HSE06 predicts that an O vacancy (charge +1; the missing O was bonded to 1 In, 1 Ga and 1 Zn; nearest metals In at 1.8 Å, Zn at 2.1 Å, Ga at 2.8 Å, In at 3.0 Å and Ga at 3.3 Å) in low-density a-InGaZnO4 model with ρ = 5.24 g·cm⁻³ (remark: not checked against measurements; a learned potential made the glass) has an Eq − ½(E_(q−1) + E_(q+1)) (> 0: charge state q never stable) of 0.21 eV.